Computed values

compound & system & method & remark & energy relative to the rock-salt phase [meV per formula unit] \\
\hline
wurtzite CaO with 1 Zn for Ca in 16 formula units & stress-free & r2SCAN+rVV10 & not checked against measurements; the wurtzite cell's phonons weren't tested & 218.7 \\
16-formula-unit wurtzite ZnO supercell with 1 Be_Zn & fully relaxed & DFT-LDA & not checked against measurements; the wurtzite cell's phonons weren't tested & -274.1 \\
16-formula-unit wurtzite CaO supercell with 1 Be_Ca & fully relaxed & DFT-LDA & not checked against measurements; the wurtzite cell's phonons weren't tested & 202.8 \\